crystal & space group & method & θ$_D$ from elastic constants [K] \\
\hline
CsSbO2 & C2/c & r2SCAN meta-GGA & 185.1 \\
Ti$_2$W & I4/mmm, no. 139 & r2SCAN meta-GGA & 273.6 \\